VTaC2 (P4/mmm), Zr substituting for Ta, 1 in 8 | r2SCAN+D3(BJ)-ATM | DOS within ~0.4 eV of EF: 0.470 states/eV per atom
TiN, Cl-on-N substitution, 1 of 16 replaced | GGA-PBE | DOS within ~0.4 eV of EF: 0.400 states/eV per atom
CoPdTe4 (P2/m), neutral Co vacancy, 24-atom host supercell | LDA | DOS within ~0.4 eV of EF: 0.481 states/eV per atom
ordered Al0.75In0.25P0.25As0.5Sb0.25 (Amm2), neutral Sb-on-P antisite, 32-atom host supercell | r²SCAN | DOS within ~0.4 eV of EF: 0.345 states/eV per atom
FePt2Ni (P4/mmm), Cu-on-Fe substitution, 25% Cu-doped | PW91 | DOS within ~0.4 eV of EF: 0.858 states/eV per atom | near-EF spin polarization: -33.52 % | M_tot per cell: 15.19 Bohr magnetons | maximum local spin moment: 3.177 Bohr magnetons
ZrTa5C6 (P-3m1), neutral Ta vacancy (site 2 of 3), 36-atom host supercell | GGA-PBE | DOS within ~0.4 eV of EF: 0.273 states/eV per atom
LaB6 (Pm-3m), Al substituting for B, 8.33% Al | PBE+D4 | DOS within ~0.4 eV of EF: 0.147 states/eV per atom
AgInTe2 (R-3m), Hg-on-In substitution, 1 of 7 replaced | r²SCAN | DOS within ~0.4 eV of EF: 0.448 states/eV per atom
ordered Hf0.5Zr0.25Ti0.25N (Pmmm) | revTPSS | DOS within ~0.4 eV of EF: 0.349 states/eV per atom
Ba-122 (BaFe2As2), Co-on-Fe substitution, 10% Co-doped | r²SCAN | DOS within ~0.4 eV of EF: 0.670 states/eV per atom
TiMoN2 (P3m1), vanadium-on-Mo substitution (site 2 of 2), 1 of 8 replaced | r²SCAN | DOS within ~0.4 eV of EF: 0.505 states/eV per atom
ordered Ni3Ge0.5Si0.5 (P4/mmm) | GGA-PBE (remark: doubtful) | DOS within ~0.4 eV of EF: 0.569 states/eV per atom
YCo2Au2As2 (Pm) | GGA-PBEsol | DOS within ~0.4 eV of EF: 0.734 states/eV per atom | near-EF spin polarization: -3.87 %
ordered ZrVS1.5Se2.5, sheet | LDA | DOS within ~0.4 eV of EF: 0.520 states/eV per atom | near-EF spin polarization: 12.62 % | maximum local spin moment: 0.460 Bohr magnetons
LuOs2 (P63/mmc), Ta-on-Lu substitution, 8.33% Ta-doped | GGA-PBEsol | DOS within ~0.4 eV of EF: 0.911 states/eV per atom
NbWSSe3 (P3m1) | r2SCAN+D3(BJ) (remark: doubtful) | DOS within ~0.4 eV of EF: 0.390 states/eV per atom
TaNbN2 (P-6), C substituting for N, 1 in 18 | r²SCAN | DOS within ~0.4 eV of EF: 0.094 states/eV per atom
ordered W0.5Mo0.5Ge0.5Si1.5 (Cm), As-on-Ge substitution, 16.7% As-doped | GGA-PBEsol | DOS within ~0.4 eV of EF: 0.170 states/eV per atom
VO2(B) (C2/m) | revPBE | DOS within ~0.4 eV of EF: 0.393 states/eV per atom | near-EF spin polarization: 97.56 % | maximum local spin moment: 1.179 Bohr magnetons
LaCo2Ge (R-3m) | PW91 | DOS within ~0.4 eV of EF: 0.941 states/eV per atom
Ni4Co3Pt (P4/mmm), Cu-on-Ni substitution (next to 4 Co, 4 Ni and 4 Pt), 25% Cu-doped | SCAN | DOS within ~0.4 eV of EF: 0.854 states/eV per atom | near-EF spin polarization: -59.43 % | M_tot per cell: 7.8 Bohr magnetons | maximum local spin moment: 1.967 Bohr magnetons
ordered Sn0.5Ge0.5 (R-3m), Ta-on-Sn substitution, 1 of 14 replaced | MS2 (remark: doubtful) | DOS within ~0.4 eV of EF: 0.209 states/eV per atom
LiSc3 (Pm-3m) | GGA-PBEsol (remark: doubtful) | DOS within ~0.4 eV of EF: 1.849 states/eV per atom
Nb4C2PS (P-6m2), neutral S vacancy, 32-atom simulation cell, +2.4% equibiaxial strain parallel to (0001) | r²SCAN | DOS within ~0.4 eV of EF: 0.383 states/eV per atom
CrWMo2As4I4, sheet | LDA | DOS within ~0.4 eV of EF: 0.536 states/eV per atom | near-EF spin polarization: 8.26 % | maximum local spin moment: 0.580 Bohr magnetons
TaVB4 (Immm) | GGA-PBEsol | DOS within ~0.4 eV of EF: 0.387 states/eV per atom
ordered Si1.5Ge0.5C (P3m1) | GGA-PBE | DOS within ~0.4 eV of EF: 0.189 states/eV per atom
ordered Hf0.5Zr0.25Ti0.25Si (Pm), Y-on-Hf substitution (site 2 of 2), +4.5% biaxial strain in the (001) plane (indexed on the ordered cell), 12.5% Y doping | GGA-PBEsol | DOS within ~0.4 eV of EF: 0.356 states/eV per atom
Ag2NiSn (P4/nmm), neutral Ag vacancy (13-fold site), 32-atom host supercell | GGA-PBE | DOS within ~0.4 eV of EF: 0.481 states/eV per atom
ordered PtSSe0.75Te0.25 (P1), neutral Se-on-Pt antisite (next to 4 S and 2 Se), 24-atom host supercell | LAK (remark: doubtful: the average over energy may be far from the value at the Fermi level itself, and can even change the other way) | DOS within ~0.4 eV of EF: 0.161 states/eV per atom
A15 Cr3Si | GGA-PBEsol | DOS within ~0.4 eV of EF: 0.675 states/eV per atom
ordered Cu3Sn0.5Ge0.5 (Pmm2), neutral Sn vacancy, 32-atom host supercell | r²SCAN | DOS within ~0.4 eV of EF: 0.274 states/eV per atom